r2SCAN with a full core hole run on amorphous In-Ga-O with In:Ga = 3:1, hydroxyl's O at interstitial H (charge +1) (remark: such values missed their lab check; a learned potential made the glass; some sites aren't minima in HSE06; some sites include a lasting rearrangement of the glass) finished: O K-edge NEXAFS centroid shift scatter (1σ, N = 33 sites) = 0.21 eV, O K-edge XAS center-of-mass shift vs. the same atom with no defect (avg. of the 9 sites with 2 O–In and 1 O–Ga bonds) = 0.92 eV, shift of the O K-edge absorption centroid relative to the same atom without the defect, mean over the 17 sites bonded to 3 In = 1.04 eV, O K-edge XAS center-of-mass shift vs. the same atom with no defect (avg. of the 3 sites with 1 O–In and 1 O–Ga bonds) = 0.84 eV